DFT results

crystal, space group, functional, high-frequency dielectric constant with the band gap corrected to the HSE06 value, static dielectric constant ε0 with a scissor correction to the HSE06 gap
InS, P63/mmc, "PBEsol, with the gap widened to HSE06's", 6.1, 8.7